{"formula": "IrRu3O8 (iridium ruthenium oxide)", "sg": "Immm", "xc": "r2SCAN meta-GGA", "density of states within about 0.4 eV of the Fermi level [states/eV per atom]": 0.482, "shear modulus (Hill average) [GPa]": 107.9, "Young's modulus (Hill average) [GPa]": 288.0, "energy of mixing from RuO2 and IrO2 in the P42/mnm structure [meV/atom]": -11.39, "Poisson's ratio (Hill average)": 0.334, "longitudinal speed of sound in a polycrystal [km/s]": 7.245}